DFT results

| formula | system | functional | remark | result |
|---|---|---|---|---|
| P21/c monoclinic phase of ZrO$_2$ with Zn dopants on 3.12% of cation sites and W co-dopants on 3.12% | zero stress, one Zr$_{30}$ZnWO$_{64}$ special quasirandom structure (SQS) | r²SCAN+rVV10 | - | unit-cell angle β 99.0 degrees; cell volume per cation 34.81 Å3 |
| bare NiSi(010), in the setting Pnma, whose b is the shortest axis | Cl atom (in Cl4W; bonded to W, and to Ni of the surface; one of 2 alike) of reacted WCl6 (split into Cl4W (on Ni and Si) and 2 × Cl (on Si)), coverage 0.89 per nm² | RPBE ΔSCF on r²SCAN+rVV10 geometries | not checked against measurements; the thin slab distorts; the surface is metastable, as it has a lower form; other products may be lower | Cl 2p3/2 XPS chemical shift referenced to Cl bonded to W in the free WCl$_6$ molecule after addition of the adsorbate-free surface's work function -2.58 eV |
| interstitial hydrogen in amorphous indium gallium zinc oxide (In:Ga:Zn = 3:2:1) | Fermi level at the conduction band edge, relative to ½H$_2$ | DFT (r2SCAN) | a learned potential made the glass; the activation energy is too high, to judge by measurements | standard deviation over samples of the lowest formation energy plus long-range migration barrier, charge +1 0.10 eV |
| TaN(001)/m-HfO$_2$(001)/TaN(001) stack | N atom (bonded to 4 Ta at 2.18 to 2.32 Å and 1 Hf at 2.27 Å; in the electrode's outer plane) in a stack | r²SCAN ΔSCF | atoms' shifts narrowly missed their lab check; one small model of the interface; the stack has a lower, rebuilt form | N 1s binding energy relative to the Fermi level, calibrated to one measured line 397.40 eV; N 1s binding energy shift relative to the average peak position in the electrode interior -0.31 eV |
| N dangling bond (backed by two Si) near the interface of Si$_3$N$_4$ on the polar faces of Al$_{0.25}$Ga$_{0.75}$N | 5.5 Å into the amorphous Si3N4 from interface 1, the metal face, (0001), of Al0.25Ga0.75N against Si3N4, total charge 0, reaction: N• + H2 → N-H + H | r²SCAN + harmonic transition-state theory | one path at one site in one model; the released atom ends up bonded, not free; only H's modes are counted; no tunnelling; not checked against measurements | deuterium kinetic isotope effect (k$_H$/k$_D$) for the backward reaction at 125 °C 1.8; deuterium kinetic isotope effect (k$_H$/k$_D$) for the backward reaction at 400 °C 1.5 |
| the aqueous cleavage of the Si-Si bond of SiH2(OH)-Si(SiH3)(GeH3)2 (a cluster model of SiGe) by water | 3 further explicit waters, in pure water, direct path with no adduct | PBE0-D3(BJ)/SMD//B3LYP-D4 | this method missed its lab check; the change with temperature is unreliable | log10 of the reaction rate per bond in 1/s from the Eyring equation for pure water at 80 °C 0.0; log10 of the reaction rate per bond in 1/s from the Eyring equation for pure water at 160 °C 0.7 |
| reduced-density amorphous InGaZnO$_4$ (ρ = 5.53 g cm⁻³) | O atom (bonded to 2 In and 2 Zn at 1.99 to 2.13 Å), pristine structure from quench run 1 | LAK on r²SCAN geometries | such values missed their lab check; a learned potential made the glass | ¹⁷O NMR quadrupolar coupling parameter C_Q 2.34 MHz |
| Si-terminated C54-TiSi$_2$(111) with one outermost-layer Si atom replaced by Mg | magnesium atom shifts off its nominal site on relaxing, crystal axes a < b < c | RPBE on rescaled rev-vdW-DF2 geometries | the same calculation in rev-vdW-DF2 missed its lab check on pure metals; the clean surface is partly reconstructed | reaction energy ΔE for host + Mg(s) → Mg-substituted host + Si(s) 0.35 eV; energy of segregation from the corresponding site 4.4 Å deep to this site (negative if favorable) -1.01 eV |
| gas-phase ion-pair formation e⁻ + YCl2(OiPr) → YCl(OiPr)⁺ + Cl⁻ + e⁻ | - | B2GP-PLYP-D3(BJ)//ωB97X-D3(BJ) | not checked against measurements | reaction threshold energy from thermochemistry at 0 K 7.63 eV |
| gaseous InBr3(py) | name: tribromo(pyridine)indium | ωB97X-D3(BJ) | - | zero-point energy correction 2.567 eV |
| the gas-phase reaction As(NEt2)3 → As(NEt2)2 + NEt2 | - | a collision-limit estimate on r²SCAN-D4//PBE0-D3(BJ) | not checked against measurements | log10 of an upper bound on the high-pressure rate constant in s⁻¹ at 200 °C -0.8; log10 of an upper bound on the high-pressure rate constant in s⁻¹ at 300 °C 3.0; log10 of an upper bound on the high-pressure rate constant in s⁻¹ at 400 °C 5.6 |
| gas-phase dissociation TaF5(thf) → TaF5 + THF | thf: tetrahydrofuran | B2GP-PLYP-D3(BJ)//ωB97X-D3(BJ) | not checked against measurements | bond dissociation energy at 0 K 1.40 eV |